HSE06 hybrid DFT gives Si_W point defect in suspended monolayer WSi2N4 (remark: a charge is only barely stable) a most stable charge state for E_F at midgap of -1 e, a highest stable charge state of 1 e and a stable charge state, min. of -2 e.

LAK on r²SCAN geometries gives an In atom (bonded to 6 O; 3.91 Å from the defect) at an O vacancy holding one H (charge -1; as H on metal; the missing O was bonded to 2 In, 1 Ga and 1 Zn; nearest metals Ga at 2.0 Å, In at 2.2 Å, In at 2.2 Å, Zn at 2.3 Å and In at 3.4 Å) in amorphous In-Ga-Zn oxide (In:Ga:Zn = 5:1:3) (remark: such values missed their lab check, which had only other elements; a learned potential made the glass; it may ionize in a larger cell; metals trap two of the electrons, and in HSE06 such forms are almost never as stable as charge +1) a ¹¹⁵In NMR quadrupolar coupling parameter C_Q of -87 MHz.

rev-vdW-DF2//r²SCAN+rVV10 predicts that tetrakis(dimethylamido)hafnium adsorbed on a full inhibitor layer of butanal (bound by butanal + H* → C4H9O*; 3.0 per nm²) on hydroxylated monoclinic ZrO2(-111) with 4.5 bridging OH nm⁻² (lateral cell area: 1.33 nm²) (remark: not checked against measurements) has an energy change on adsorption of the intact molecule (negative if bound) of -0.66 eV.

ωB97M-V//ωB97X-D3(BJ) gives gaseous CH⁺ (cation of: methylidyne) a ground-state 2S + 1 value of 1.

a collision-limit estimate on CCSD(T)//PBE0-D3(BJ) gives the gas-phase reaction ZnCl(OMe) → Zn(OMe) + Cl (remark: not checked against measurements) a log₁₀ of the upper-bound high-pressure-limit rate coefficient in s⁻¹ at 200 °C of -31.5, a log₁₀ of the upper-bound high-pressure-limit rate coefficient in s⁻¹ at 300 °C of -23.1 and a log₁₀ of the upper-bound high-pressure-limit rate coefficient in s⁻¹ at 400 °C of -17.1.

rev-vdW-DF2 gives the band of the N-C stretch of CH2 bonded to C and N (mixed with the N-C stretch of CH3 bonded to N; skeletal bend at Hf bonded to three N and O; one mode per cell) at the reacting site after the step O-H* + Hf(NEtMe)4 → O-Hf(NEtMe)3* + HNEtMe on Si(100)-(2×1), with one OH and one H on each dimer, and every OH on the same side of the row (1.2 nm² cell) (remark: the product may have lower forms) an ω_harm of 1131 cm^-1.

harmonic transition-state theory on RPBE//rev-vdW-DF2 predicts that the reaction Ru(C2H5)Cp(CO)2* → Ru(C2H5)Cp(CO)* + CO* on Ru(0001) has a log10 k_f(200 °C) in s⁻¹ of 13.0, a log10 k_f(300 °C) in s⁻¹ of 13.1, a log10 k_f(400 °C) in s⁻¹ of 13.1, a log10(k_rev/s⁻¹) at 300 °C, per site at unit coverages of 5.3 and a log10 of the reaction probability per incident gas molecule at 300 °C of -3.6.

ωB97M-V//ωB97X-D3(BJ) predicts that the gas-phase dissociative electron attachment e⁻ + Nb(OMe)3 → Nb(OMe)2⁻ + OCH3 (remark: not checked against measurements) has a thermochemical threshold at 0 K of 3.59 eV.